Simulation summary

orthorhombic magnesium metasilicate perovskite / DD-RSH-CAM / theoretical energy by which the lowest direct gap exceeds the band gap with the DD-RSH-CAM functional: 0.04 eV
rhombohedral LaMoN3 in R3c / DD-RSH-CAM with spin-orbit coupling / theoretical energy by which the lowest direct gap exceeds the band gap with the DD-RSH-CAM functional: 0.38 eV